Computed values

At the PBE level, beta-tungsten monoboride (001) (Cmcm) (d_slab = 6.2 Å) shows an average nearest-neighbor distance of 2.058 Å, a film thickness (nucleus to nucleus) of 4.633 Å and a closest atom–atom distance of 1.840 Å.

At the r²SCAN level, tetragonal In₂AlAs₃ (100) (I4̄m2) (d_slab = 6.3 Å) shows an average nearest-neighbor distance of 2.549 Å, a film thickness (nucleus to nucleus) of 4.821 Å and a closest atom–atom distance of 2.446 Å.

According to PBEsol, monoclinic Au₃CuSn₄ (100) (C2/m) (d_slab = 5.4 Å) has an average nearest-neighbor distance of 2.654 Å, a film thickness (nucleus to nucleus) of 5.071 Å and a closest atom–atom distance of 2.537 Å.

According to PBE, B2 ruthenium aluminide (110) (Pm3̄m) (d_slab = 8.5 Å) has an average nearest-neighbor distance of 2.589 Å, a film thickness (nucleus to nucleus) of 6.332 Å and a closest atom–atom distance of 2.584 Å.

According to PBEsol, an ultrathin sheet of Ti₄S₄TeSe₃ has an average nearest-neighbor distance of 2.463 Å, a geometric thickness (center to center of the outermost atoms) of 3.365 Å, an a-axis length of 6.758 Å, a mean interatomic distance between selenium and its 3 nearest neighbouring atoms of 2.583 Å and a mean interatomic distance between tellurium and its 3 nearest neighbouring atoms of 2.799 Å.

According to r²SCAN, zincblende mercury sulfide (110) (d_slab = 12.5 Å) has an average nearest-neighbor distance of 2.495 Å, a film thickness (nucleus to nucleus) of 10.82 Å and a closest atom–atom distance of 2.493 Å.

At the r²SCAN level, zincblende aluminum nitride (110) (d_slab = 6.2 Å) shows an average nearest-neighbor distance of 1.817 Å, a film thickness (nucleus to nucleus) of 4.592 Å and a closest atom–atom distance of 1.780 Å.

At the PBEsol level, rhombohedral Nb₂WMo₂ (0001) (R3̄m) (d_slab = 9.2 Å) shows an average nearest-neighbor distance of 2.618 Å, a film thickness (nucleus to nucleus) of 7.709 Å and a closest atom–atom distance of 2.483 Å.

At the PBEsol level, the (11-20) surface of LiPd (P-6m2) (9.6 Å film) shows an average nearest-neighbor distance of 2.575 Å, a film thickness (nucleus to nucleus) of 8.852 Å and a closest atom–atom distance of 2.487 Å.

According to PBE, tetragonal Na₂CuInP₂ (001) (P4̄m2) (d_slab = 14.2 Å) has an average nearest-neighbor distance of 2.737 Å, a film thickness (nucleus to nucleus) of 12.05 Å and a closest atom–atom distance of 2.583 Å.

According to PBE, a film with its surfaces parallel to the (100) planes of SnBi (~9 Å thick, outermost Sn replaced by Pb) has an average nearest-neighbor distance of 3.140 Å, a geometric thickness (center to center of the outermost atoms) of 6.341 Å and a minimum distance d_min from a substitution site to any atom in the rest of the slab of 3.174 Å.

According to PBE+D3(BJ), an ultrathin sheet of monoclinic NbWTe₄ (Cm) (number of layers: 2) has an average nearest-neighbor distance of 2.728 Å, a geometric thickness (center to center of the outermost atoms) of 10.54 Å and an avg. interlayer spacing of 6.710 Å.